According to HSE06 on r²SCAN geometries, an O atom (neighbours Ga at 1.84 Å (which has 4 O), In at 2.17 Å (5 O), In at 2.27 Å (4 O); 3.09 Å from the defect) at an O vacancy (charge +1; the missing O was bonded to 3 In and 1 Ga; nearest metals In at 2.0 Å, In at 2.3 Å, In at 2.5 Å, Ga at 2.7 Å and Zn at 3.5 Å) in a-InGaZnO₄ at a low density of 4.75 g/cm³ (remark: not checked against measurements; a learned potential made the glass; this form is never the stable one in HSE06) has a ¹⁷O isotropic hyperfine coupling constant of -91.0 MHz, an oxygen-17 principal hyperfine parameter A of smallest magnitude of -80.0 MHz, a ¹⁷O HFC tensor principal value of intermediate magnitude of -81.0 MHz and a largest-magnitude principal component of the oxygen-17 hyperfine interaction of -113 MHz.

At the rev-vdW-DF2//r²SCAN+rVV10 level, the reaction MoOCl4 → MoOCl3* + Cl* at a full inhibitor layer of acetic acid (bound by AcOH → C2H3O2* + ½ H2; 7.4 per nm²), less one molecule per cell, on clean tungsten (110) surface (supercell area of 1.48 nm²) (remark: not checked against measurements; the inhibitors move aside, over an unknown barrier; the top may be a constrained point on the way into the layer) shows a ΔE_TS (vs. separated reactants) of -0.47 eV.

According to ωB97X-D3(BJ), gaseous SiH2F(NsBu2) (name: (di-sec-butylamino)fluorosilane) has a Si(center)–H(ligand) distance of 1.480 Å, an interatomic distance d(Si-F) of 1.616 Å, an interatomic distance d(Si-N) of 1.695 Å, a smallest F–Si–H bond angle of 104 °, a widest angle at silicon between Si–F and Si–H bonds of 105 ° and an angle F-Si-N of 115 °.

At the transition-state theory with Eckart tunneling on r²SCAN-D4//ωB97X-D3(BJ) level, the gas-phase reaction TiI₄ + HCl → TiClI₃ + HI (remark: the same calculation in ωB97M-V missed its lab check on rates) shows a log10 k at 100 °C (high-pressure limit, k in cm³ molecule⁻¹ s⁻¹) of -18.3, a log10 k at 200 °C (high-pressure limit, k in cm³ molecule⁻¹ s⁻¹) of -16.9, a log10 k at 300 °C (high-pressure limit, k in cm³ molecule⁻¹ s⁻¹) of -16.0 and a log10 k at 400 °C (high-pressure limit, k in cm³ molecule⁻¹ s⁻¹) of -15.3.

According to one-shot HSE06 on r²SCAN+rVV10 orbitals and geometries, a vacuum-separated Hf₀.₅Zr₀.₅O₂ (001) slab containing 2 cation planes and constructed from the tetragonal structure (space group P42/nmc) (indices w.r.t. 3.6×3.6×5.2 Å cell, alt. Hf/Zr planes, clean, symmetry locked) (remark: this method missed its lab check; keeps its phase only while its symmetry is held; the k-mesh can miss a band edge) has an ionization energy from the bulk VBM averaged over both surfaces of 8.21 eV.

According to ωB97M-V//r²SCAN+rVV10, EtOH adsorbed on Ge(100)-(2×1), with one Cl on each dimer atom (coverage 0.78 × 10¹⁴ cm⁻², molecular state) (remark: not checked against measurements) has an adsorption energy (negative if bound) of -0.48 eV.

According to DLPNO-CCSD(T)/CBS//B3LYP-D4 plus ωB97M-V/SMD solvation, the aqueous cleavage of the Si-H bond of Si(OSiH3)3-H (a cluster model of silicon's native oxide) by HF2⁻ (3 further explicit waters, etchant at 1 mol/L, associative path) (remark: this method missed its lab check; the change with temperature is unreliable) has a lg(k/s⁻¹) per bond from Eyring theory at 80 °C and c(etchant) = 1 mol/L of -2.1.

At the HSE06 hybrid DFT level, N on O's site in amorphous Ga-Zn oxide (Ga:Zn = 2:1) (at an O site originally bonded to Ga at 1.84 Å, Ga at 1.86 Å, Ga at 1.87 Å, Fermi level at the conduction band minimum, against ½N2 and ½O2) (remark: a learned potential made the glass; not checked against measurements, and a related check on crystals missed; a single hole may be bound too weakly; one site in one model) shows an E_f (q = 0) of 4.61 eV.

At the optB88-vdW//rev-vdW-DF2 level, conversion of the ring species cyclo[CH₂CH₂CH₂CH₂CH₂CH₂]* to cyclo[CH₂CH₂CH₂CH₂CH₂CH]* with release of H* onto Cu(111) (remark: the same calculation in rev-vdW-DF2 missed its lab check) shows an activation barrier relative to the adsorbed reactant of 1.53 eV and an apparent activation energy relative to the gas-phase reactant of 0.92 eV.

According to rev-vdW-DF2, decomposition of adsorbed Ir(C₂H₅)Cl₂ to adsorbed IrCl₂ and adsorbed C₂H₅ on the Ir(111) surface (remark: this method puts whole depositions too far uphill; a bond is so stretched that an adsorbate may be little more than its pieces) has a surface reaction energy ΔE, each adsorbate in its own cell of -0.18 eV.

According to ωB97M-V//ωB97X-D3(BJ), the abstraction reaction TiF₄ + H → TiF₃ + HF in the gas phase (remark: this method missed its lab check on activation energies) has a doublet TS enthalpy relative to isolated reactants (T = 298 K) of 78.5 kJ mol⁻¹.

According to transition-state theory on ωB97M-V//r²SCAN+rVV10, tricarbonyl(trimethylenemethane)ruthenium adsorbed on a full inhibitor layer of acetic acid (bound by AcOH + NH2* → C2H3O2* + NH3; 4.3 per nm²), less one molecule per cell, on a-Si₃N₄ slab terminated by NH₂ (4.3 nm⁻²) and NH (4.3 nm⁻²) (supercell area of 1.16 nm²) (remark: not checked against measurements; one patch of a glass that a learned potential made; the slab has a lower form; with estimated vibrations) has an E_a(molecular desorption, 250 °C) in the Arrhenius rate law of 0.61 eV, a base-10 logarithm of the rate constant for desorption of the intact molecule in s⁻¹ at 150 °C of 10.2, a base-10 logarithm of the rate constant for desorption of the intact molecule in s⁻¹ at 250 °C of 11.7 and a base-10 logarithm of the rate constant for desorption of the intact molecule in s⁻¹ at 350 °C of 12.6.

At the RPBE level, the asymmetric 31° grain boundary (-5 -3 4)/(-3 2 1) in θ-CuAl2 (remark: not checked against measurements) shows a grain boundary energy of 0.43 J/m^2.

According to ωB97M-V//ωB97X-D3(BJ), the gas-phase dissociation MnMe(CO)4⁺ → Mn(CO)4 + CH3⁺ (remark: not checked against measurements; far from the other functionals; a ground state's spin is unsure) has a 0 K dissociation energy of 4.51 eV.

At the transition-state theory on ωB97M(2)//PBE0-D3(BJ) level, the gas-phase reaction GaI3 + HF → GaFI2 + HI (remark: not checked against measurements; the saddle lies below the separated products; the barrier from the reactants' complex may be much higher) shows a log10(k_obs/s⁻¹) under pseudo-first-order conditions, 100 Pa co-reactant, 200 °C of -1.1, a log10(k_obs/s⁻¹) under pseudo-first-order conditions, 100 Pa co-reactant, 300 °C of -0.3 and a log10(k_obs/s⁻¹) under pseudo-first-order conditions, 100 Pa co-reactant, 400 °C of 0.2.

According to optB88-vdW//rev-vdW-DF2, Ti(N(CH3)2)Cl2 adsorbed on Si-terminated C54-TiSi2(111) (remark: the same calculation in rev-vdW-DF2 missed its lab check) has a formation energy referenced to solid Ti and gas-phase CH₄, NH₃, HCl and H₂ of -2.97 eV.